Computed values

AgGaTe$_2$ (silver gallium telluride) (I$\bar{4}$2d, No. 122), gap: HSE06, wavelength: 589, thickness: 500; an independent-particle absorption spectrum with spin-orbit coupling (r²SCAN, with HSE06's shift); calculated optical absorption edge minus bandgap (with SOC) 0.13 eV; n(589 nm) with SOC 3.77; Δn (589 nm, with SOC) 0.059